Calculated properties

## indium antimonide, La incorporated on the In sublattice (LaIn)
HSE06 results
shortest La–Sb bond length, q = 0: 3.05 Å
off-center displacement of La (charge state 0): 2.07 Å